First-principles data

cubic STO (space group #221), As incorporated on the O sublattice by hybrid DFT (HSE06) -> closest arsenic–oxygen distance, charge state +7 1.68 Å, arsenic displacement from the lattice site in the +7 charge state 1.18 Å, arsenic displacement from the lattice site in the +5 charge state 1.97 Å
argutite (germania), As incorporated on the O sublattice by DD-RSH-CAM -> closest arsenic–oxygen distance, charge state +7 1.75 Å, arsenic displacement from the lattice site in the +7 charge state 1.52 Å